TaTe4 (space group C2/c), Sc substituting for Ta, substituted fraction x = 1/6 by r2SCAN+SOC (remark: doubtful: it includes the strain energy of another functional's geometry) → substitution energy -2.22 eV
Ir4InSe8 (space group I-4m2), neutral In interstitial, 26-atom cell by r2SCAN-L → density of states within about 0.4 eV of the Fermi level 0.150 states/eV per atom
Zr4Ru7Ge6 (space group Im-3m), neutral vacant Zr site, 34 atoms per supercell, pure elements as reference by DFT-r2SCAN → formation energy 4.60 eV
LaZr2NbO8 (space group C2), neutral vacant Zr site (8-fold site), 24 atoms per supercell, pure elements as reference by DFT-HSE06 (remark: doubtful: it includes the strain energy of another functional's geometry) → formation energy 14.25 eV
HfSiO4 (space group I41/amd), Ru substituting for Hf, 1 in 8 by SOGGA → substitution energy 11.28 eV
NbS2 (space group Cm) by DFT (LDA) → calculated band gap 0.00 eV [experiment: NbS2 (phase not stated): band gap 0 eV (a metal, no gap)]
PdAsO4 (space group I41md), (110) surface, 9.2 Å film by DFT-HSE06 (remark: doubtful) → electron affinity 7.75 eV
Rb2CdF4 (space group I4/mmm), (001) facet, 20.7 Å thick by DFT-HSE06 → ionization potential 7.02 eV
La5ZnPb3 (space group P63/mcm), neutral antisite La on the Zn sublattice, simulation box of 36 atoms by DFT-HSE06 → density of states within about 0.4 eV of the Fermi level 0.905 states/eV per atom
Sr3V2O8 (space group R-3m), Al substituting for vanadium, 12.5% Al substitution by DFT-HSE06 → net spin moment of the cell 2 μB
ZrTa2Fe3 (space group P4/mmm) by SevenNet-l3i5 (machine-learned potential) → lowest optical phonon at the zone centre (negative if imaginary) 56.13 cm⁻¹
PdAl5 (space group I4/mcm), neutral N at an interstitial site, 48-atom simulation cell, Al-rich chemical potentials by revTPSS (remark: doubtful: it includes the strain energy of another functional's geometry) → formation energy -1.39 eV